First-principles data

When ZnZrO$_{3}$ (zinc zirconate) (R3c, rhombohedral) is calculated with PBE (remark: doubtful: it includes the strain energy of another functional's geometry), the E$_{form}$ is -2.52 eV atom⁻¹.